* third intermediate (INT3) in the aqueous hydrolysis of the Si-N bond of SiF3-N(CH3)2, a cluster model of SiCN, 3 further explicit waters, in pure water, associative path; at this point: adduct: B3LYP-D4/C-PCM Si–N distance to the leaving group 1.982 Å, internuclear separation R(Si–O) of the new bond 1.637 Å, angle subtended at the central atom by the added group and the leaving group 88 °
* second intermediate in the NH3-assisted hydrolysis of the Si–N bond of SiH(OH)2-NHSiH3 (silicon nitride cluster model) in aqueous solution, 3 further explicit waters, etchant at 1 mol/L, associative path; at this point: adduct: B3LYP-D4/C-PCM Si–N distance to the leaving group 2.165 Å
* second transition state in the aqueous cleavage of the Si-N bond of Si(OSiH3)2(NH2)-NHSiH3 (a cluster model of silicon oxynitride) by HF with HCl, 3 further explicit waters, etchant at 1 mol/L, its parts already together, associative path; at this point: H transfer: B3LYP-D4/C-PCM Si–N distance to the leaving group 1.786 Å, imaginary frequency magnitude 874 1/cm
* third intermediate in the aqueous cleavage of the Si-N bond of Si(NH2)F2-N(SiH3)2 (a cluster model of silicon nitride) by two HF, 3 further explicit waters, etchant at 1 mol/L, its parts already together, associative path; at this point: adduct: B3LYP-D4/C-PCM Si–N distance to the leaving group 1.945 Å